Q: What does transition-state theory on r2SCAN+rVV10 give for the reaction Si-H* + BCl3 → Si-BCl2* + HCl (ligand exchange on a hydrogen-ended surface) on H-terminated Si(111) (one H per surface Si atom) (simulation box cross-sectional area: 1.15 nm2) (remark: not checked against measurements)?
A: The log10(r/s⁻¹) per free site from the gas at 1 Torr and 100 °C is -16.2, the log10(r/s⁻¹) per free site from the gas at 1 Torr and 200 °C is -12.4, the log10(r/s⁻¹) per free site from the gas at 1 Torr and 300 °C is -9.9, the log10(r/s⁻¹) per free site from the gas at 1 Torr and 400 °C is -8.0, the log10 k for the surface reaction of the adsorbed reactant (k in s⁻¹, 100 °C) is -8.2 and the log10 k for the surface reaction of the adsorbed reactant (k in s⁻¹, 200 °C) is -3.9.

Q: What does ωB97M-V/C-PCM//B3LYP-D4 give for the aqueous cleavage of the Si-N bond of Si(OH)3-NHSi(CH3)3 (a cluster model of SiCN) by water (3 further explicit waters, in pure water, an alternative to the lowest path found, associative path) (remark: this method missed its lab check; ωB97M-V's Si-N barriers are far below those from measured etch rates)?
A: The Gibbs free energy of activation ΔG‡ at 25 °C for the greatest climb from the reactants or any previously reached minimum is 88.7 kJ mol⁻¹.

Task: estimate the LAK with a full core hole on r2SCAN geometries result for the mean spectrum of 8 random O atoms in amorphous In-Ga-Zn oxide (In:Ga:Zn = 1:3:2) (defect-free, quenched sample 4, 1 eV broadening, energy scale calibrated to ZnO's measured peak) (remark: such values missed their lab check; a learned potential made the glass).
Answer: photon energy at which the O K-edge absorption cross section first reaches 0.25 Mb 532.49 eV, O K-edge absorption centroid position in the 528–548 eV window 538.68 eV and photon energy at the only peak of the oxygen K-edge X-ray absorption spectrum 535.9 eV

Task: estimate the LDA result for Sr-doped rutile TiO2 with 1 Sr replacing Ti and 1 O vacancy per 8 formula units (lowest-energy configuration found, relaxed at zero stress, space group Cm, ideal rutile axes a ≤ b, single domain, clamped, 0 K) (remark: the same calculation in r2SCAN+rVV10 missed its lab check; a very soft mode makes the permittivity uncertain along one axis; the cell is polar, so this may be a frozen ferroelectric's response; its symmetry isn't settled; undoped rutile TiO2 comes out much too soft).
Answer: lower bound on the mean static permittivity 26, lower bound on the static permittivity along a 26, lower bound on the static permittivity along b 26 and static εr along c 26.6

Task: estimate the r²SCAN result for an O atom (bonded to 1 In and 3 Zn; 3.13 Å from the defect) at an O vacancy holding one H (charge -1; as H on metal; the missing O was bonded to 1 Ga and 3 Zn; nearest metals Ga at 1.8 Å, Zn at 1.9 Å, Zn at 2.2 Å, Zn at 2.6 Å and Zn at 3.3 Å) in amorphous In-Ga-Zn oxide (In:Ga:Zn = 1:3:6) (remark: not checked against measurements; a learned potential made the glass; metals trap two of the electrons, and in HSE06 such forms are almost never as stable as charge +1; without the cell's charged background, about 0.2 eV higher per unit of positive charge; with the core hole its sign may differ).
Answer: ΔEB(O 1s, initial state) with respect to the pristine-film O average -0.11 eV and initial-state O 1s core-level shift (CLS) from the same atom's binding energy in the pristine structure 0.20 eV

Task: estimate the HSE06 on r2SCAN geometries result for an O atom (bonded to 1 In, 1 Ga and 2 Zn; 3.12 Å from the defect) at an O vacancy (charge +2; the missing O was bonded to 1 In and 2 Ga; nearest metals Ga at 1.9 Å, Ga at 2.2 Å, In at 2.3 Å, Zn at 2.8 Å and Zn at 2.9 Å) in InGaZnO4 in the amorphous phase (remark: such values missed their lab check; a learned potential made the glass).
Answer: ¹⁷O quadrupolar coupling constant C_Q -2.60 MHz

Q: What does harmonic transition-state theory on RPBE//rev-vdW-DF2 give for bond scission in adsorbed SiClF yielding SiCl* + F* on the Si/Ti-terminated (131) plane of the C54 polymorph of TiSi2 (Miller indices for a < b < c)?
A: The log10 of the forward rate constant in s⁻¹ at 200 °C is 11.3, the log10 of the forward rate constant in s⁻¹ at 300 °C is 11.6, the log10 of the forward rate constant in s⁻¹ at 400 °C is 11.8 and the log10 of the site-normalized backward rate constant in s⁻¹ at unit coverages, 300 °C is 6.7.

Q: What does PBEsol on r2SCAN+rVV10 geometries give for a freestanding (-101)-oriented monoclinic HfO2 (P21/c) thin film with a thickness of 8 cation layers (3 H2O adsorbed on each surface per 35 Å² cell) (remark: the same calculation in r2SCAN+rVV10 missed its lab check)?
A: The surface energy γ (mean of both faces, relative to the crystal and free H2O at 0 K) is -0.35 J/m2 and the ΔE_ads per H2O vs. the bare slab (exothermic if negative) is -1.335 eV.

Q: What does HSE06 ΔSCF on r2SCAN+rVV10 geometries give for an O atom (in C9H21O6Ti; bonded to H and O; donating an H bond to O) of the adsorbed product of the step O-Ti(OiPr)3* + O3 → O-Ti(OiPr)2(OCMe2-OOOH)* (earlier: Ti(OiPr)4 binds at O-H and loses OiPr as iPrOH) on hydroxyl-covered anatase TiO2(001) with a terminal OH density of 4.7 × 10¹⁴ cm⁻² (at a coverage of 0.78/nm²) (remark: its lab check passed, but had no case like this; the real surface's full reconstruction is left out; the product may have lower forms; less sure, as electrons probably drifted into a level that the hole pulls down)?
A: The EB(O 1s) (adsorbate-free surface E_vac = 0, calibrated to one experimental line) is 539.15 eV and the O 1s CLS relative to the substrate component is 3.40 eV.

Task: estimate the DLPNO-CCSD(T)/CBS//B3LYP-D4 plus ωB97M-V/SMD solvation result for B–O bond scission by F⁻(aq) in the B(OH)2–OSi(OH)3 cluster model of borosilicate glass (3 additional explicit H₂O, etchant at 1 mol L⁻¹, associative reaction path) (remark: this method missed its lab check).
Answer: Gibbs free energy of activation ΔG‡ at 25 °C for the greatest climb from the reactants or any previously reached minimum 68.4 kJ mol⁻¹ and log10(k_Eyring/s⁻¹) per bond at 25 °C with 1 mol/L etchant 0.8

Task: estimate the transition-state theory on optB88-vdW//r2SCAN+rVV10 result for the reaction [C4H9S]* + Mo(MeCp)(CO)2(NO) → [C4H9S]Mo(MeCp)(CO)(NO)* + CO (Mo(MeCp)(CO)2(NO) = dicarbonyl(methylcyclopentadienyl)(nitrosyl)molybdenum) at a full inhibitor layer of butanethiol (bound by BuSH → C4H9S* + ½ H2; 5.9 per nm²), less one molecule per cell, on bare Mo(110) (1.54 nm² cell, gas at 10 Pa) (remark: not checked against measurements; from a constrained structure, not a true saddle; the top may be a constrained point on the way into the layer; with estimated vibrations).
Answer: decadic logarithm of the rate coefficient in s⁻¹ for reaction out of the adsorbed state at 250 °C -8.6

Task: estimate the transition-state theory with Eckart tunneling on PBE0-D3(BJ)//ωB97X-D3(BJ) result for the gas-phase addition pathway from MoO2I2 + NH3 to MoO(NH2)(OH)I2 (remark: not checked against measurements; may be far slower at low pressure).
Answer: base-10 logarithm of the limiting high-pressure rate constant k∞ in cm³ molecule⁻¹ s⁻¹ at 100 °C -25.8, base-10 logarithm of the limiting high-pressure rate constant k∞ in cm³ molecule⁻¹ s⁻¹ at 200 °C -23.3, base-10 logarithm of the limiting high-pressure rate constant k∞ in cm³ molecule⁻¹ s⁻¹ at 300 °C -21.6 and base-10 logarithm of the limiting high-pressure rate constant k∞ in cm³ molecule⁻¹ s⁻¹ at 400 °C -20.3

Task: estimate the scalar-relativistic LDA result for a pair of neutral Ca and Ba atoms in vacuum (zero of energy at infinitely separated atoms, lowest electronic state obtained) (remark: not checked against measurements).
Answer: interatomic potential at 1.3 Å 61.19 eV, interatomic potential at 1.4 Å 43.68 eV, interatomic potential at 1.5 Å 31.08 eV, interatomic potential at 1.6 Å 22.19 eV, interatomic potential at 1.8 Å 11.26 eV and interatomic potential at 2 Å 5.652 eV

Q: What does r2SCAN molecular dynamics give for the recoil ejection of As from the surface of bare GaAs(110) surface (kick 25° from the outward normal at a random open azimuth to the As atom, which has 3 As-Ga bonds to the surface and is outermost, 1.35 nm² cell at 0 K) (remark: not checked against measurements; from the kinematics of one elastic head-on hit from behind, so not a sputtering threshold)?
A: The lowest helium-ion bombardment energy capable of producing the threshold recoil is 45.6 eV, the lowest neon-ion bombardment energy capable of producing the threshold recoil is 13.1 eV, the lowest argon-ion bombardment energy capable of producing the threshold recoil is 9.67 eV, the lowest krypton-ion bombardment energy capable of producing the threshold recoil is 8.80 eV, the lowest xenon-ion bombardment energy capable of producing the threshold recoil is 9.49 eV and the min. e-beam energy for threshold recoil is 242 keV.

Q: What does HSE06 give for monoclinic ZrO2, space group P21/c, with Sc on 3.12% and V on 3.12% of cation sites (zero external stress, random alloy modelled by one Zr30ScVO64 SQS)?
A: The orientationally averaged static dielectric constant, clamped cell is 20.4, the smallest principal component of the clamped static dielectric tensor is 16.6, the intermediate principal static dielectric constant at constant strain is 21.0 and the maximum principal static dielectric constant, strain-clamped is 23.7.

Q: What does r2SCAN+rVV10 give for polar orthorhombic (Pca21) ZrO2 with Gd on 12.5% of the cation sites, Si on 6.25% of the cation sites and compensating vacancies on 3.12% of the O sites (stress-free, one quasi-random Zr26Gd4Si2O62 cell, uniform polarization reversal with oxygen crossing the cation planes, through Pbcm) (remark: the polar phase is strongly distorted)?
A: The average relative displacement of anions and cations on polarization reversal is 0.852 angstrom and the path-averaged Z* per anion is -2.00 e.

Task: estimate the ωB97M-V//ωB97X-D3(BJ) result for dissociative ionization of gas-phase SO(OH)2 by electron impact to give SO2(OH)⁺ + H + 2e⁻ (parent molecule: sulfurous acid) (remark: not checked against measurements).
Answer: thermochemical threshold at 0 K 13.35 eV

Q: What does RPBE//rev-vdW-DF2 give for the reaction Ti(N(CH3)2)3(Cp)* → Ti(cyclo[CCHCHCHCH])(N(CH3)2)3* + H* on Al-terminated Al3Ti(110)?
A: The apparent activation energy relative to the gas-phase reactant is 2.31 eV.

Q: What does ωB97X-D3(BJ) give for the gas-phase ligand exchange WCl5 + SiH2Cl2 → WHCl4 + SiHCl3?
A: The activation entropy at 298 K and 1 bar relative to the separated reactants on the doublet surface is -176.9 J/(mol K) and the vibrational zero-point component of Δ‡H on the doublet PES referenced to the separated reactants is 4.9 kJ mol⁻¹.

Q: What does r²SCAN give for zinc-blende SiC (3C, F-43m) with 3.12% B substitution on the Si sublattice (1.5×10²¹ dopants/cm³) (periodically repeated neutral dopants, lattice constants fixed at the undoped r2SCAN values) (remark: the same calculation in HSE06 missed its lab check)?
A: The effect of spin-orbit interaction on the optical effective mass m*_opt (pure host, rigid bands, equal hole count) is 0.0 %.

Q: What does r²SCAN give for interstitial N in Ru in P63/mmc?
A: The point-defect relaxation volume from a 216-site supercell calculation is 8.3 Å^3, the shortest defect–Ru distance is 2.01 angstrom and the QTAIM charge of the N defect atom is -1.13 e.

Task: estimate the RPBE ΔSCF on r2SCAN+rVV10 geometries result for a surface Ru atom (bonded to 6 Al and 4 Ru, and to C of the adsorbate; 0.1 Å above the adsorbate-free surface's top heavy atom; one of 2 alike) beside reacted ZnMe2 (split into CH3Zn (on Ru) and CH3 (on Al and Ru)) on pristine RuAl(110) (at a coverage of 1.00/nm²) (remark: its lab check passed, but had no case like this; its calibration, in a metal, may not carry over; other products may be lower).
Answer: BE(Ru 3d5/2) relative to the Fermi edge with single-line experimental calibration 278.79 eV

Q: What does HSE06 give for P_{O} in α-Al2O3 in R-3c (remark: the host's gap may be too narrow; not checked against measurements)?
A: The (+5/+4) thermodynamic transition level above the valence band edge is 2.23 eV, the (+5/+4) thermodynamic transition level below the conduction band edge is 5.88 eV, the (+4/+3) thermodynamic transition level above the valence band edge is 2.93 eV, the (+4/+3) thermodynamic transition level below the conduction band edge is 5.18 eV, the (+3/+1) thermodynamic transition level above the valence band edge is 3.53 eV and the (+3/+1) thermodynamic transition level below the conduction band edge is 4.58 eV.

Q: What does scalar-relativistic MP2 give for a pair of neutral S and Ba atoms in vacuum (lowest-energy state found, zero impact parameter, as a function of c.m. collision energy) (remark: not checked against measurements)?
A: The r_min(E = 1 eV) is 1.913 angstrom, the r_min(E = 3 eV) is 1.840 angstrom, the r_min(E = 10 eV) is 1.670 angstrom, the r_min(E = 30 eV) is 1.434 angstrom, the r_min(E = 100 eV) is 1.141 angstrom and the r_min(E = 300 eV) is 0.848 angstrom.

Q: What does CCSD(T)//ωB97X-D3(BJ) give for dissociative ionization of gaseous Mo(CO)2(NH3) to Mo(CO)(NH3)⁺ + CO + 2e⁻ by electron impact (remark: not checked against measurements; a large triples correction; a ground state's spin is unsure)?
A: The thermochemical threshold at 0 K is 7.30 eV.

Q: What does DD-RSH-CAM give for H on O's site in tetragonal BaTiO3 in P4mm (on the 1b site with 2 Ti neighbours at a mean 2.05 Å) (remark: the perfect host is probably unstable at 0 K; this method missed its lab check on levels)?
A: The PL band width W(300 K) for hole capture by the 0 state is 0.82 eV.

Q: What does r2SCAN+rVV10 give for the reaction Si-H + NH3 → Si-NH2 + H2 of one molecule with one Si-H bond in non-crystalline SiCN hydrogenated to 39 at.% H (cell formula Si36N22C28H54) (at one 1.49 Å bond picked for a low product, with the attacked Si bonded to 1 H, 2 N and 1 C, and the leaving H to 1 Si) (remark: the glass is a bond-switching model)?
A: The calculated Eg(Γ) before the molecule arrives is 4.08 eV, the calculated band gap Eg of the simulation cell (Γ point, pre-reactive complex) is 4.10 eV, the calculated Eg (Γ point, TS) is 3.75 eV and the calculated zone-center band gap of the reacted supercell is 4.05 eV.

Task: estimate the a collision-limit estimate on r2SCAN-D4//PBE0-D3(BJ) result for the gas-phase reaction HfCl3(OiPr) → HfCl2(OiPr) + Cl (remark: not checked against measurements).
Answer: log₁₀ of the upper-bound high-pressure-limit rate coefficient in s⁻¹ at 200 °C -39.5, log₁₀ of the upper-bound high-pressure-limit rate coefficient in s⁻¹ at 300 °C -29.7 and log₁₀ of the upper-bound high-pressure-limit rate coefficient in s⁻¹ at 400 °C -22.8

Task: estimate the PBEsol result for MoZrGe in Pnma (r2SCAN-relaxed structure, b < a < c).
Answer: ballistic conductance per unit area across the (111) plane 0.331 ×10¹⁵ S/m²

Q: What does LC-ωPBE-D3(BJ)/SMD//B3LYP-D4 give for the aqueous cleavage of the Si-O bond of Si(OSiH3)2(OCH3)-OSiH3 (a cluster model of SiO2) by OH⁻ (3 further explicit waters, etchant at 1 mol/L, associative path) (remark: this method missed its lab check; the change with temperature is unreliable)?
A: The log10(k_Eyring/s⁻¹) per bond at 80 °C with 1 mol/L etchant is 1.9.

Q: What does r2SCAN+rVV10 give for a single layer of MoS2 in which 11.5 S per nm² have been exchanged for O (periodic surface cell, 1.40 nm² in area)?
A: The total number of ruptured back bonds in the cell is 0.0.

Q: What does RPBE//rev-vdW-DF2 give for Nb(CO) on Si-terminated NbSi2(10-12) (remark: the same calculation in rev-vdW-DF2 missed its lab check; the surface itself rearranges)?
A: The energy of formation from Nb(s), CH4(g), H2O(g) and H2(g) is 1.61 eV.